Computed values

[HSE06 on r2SCAN geometries] a-InGaZnO4 (low density, 5.53 g/cc), metal with the most spin at an O vacancy holding one H (charge 0; with one electron trapped on metals) (remark: not checked against measurements; a learned potential made the glass; this method's Ga and In couplings were 30 to 70% too small in two measured radicals; the isotropic part lacks core polarization; such forms are almost never the stable ones; most sites may ionize in a larger cell; some sites aren't minima in HSE06): isotropic ¹¹⁵In hyperfine coupling (mean over the 3 sites where it's bonded to 4 O and 1 H) = 4663 MHz, A_iso, ¹¹⁵In (mean, 3 sites bonded to 5 O) = 4058 MHz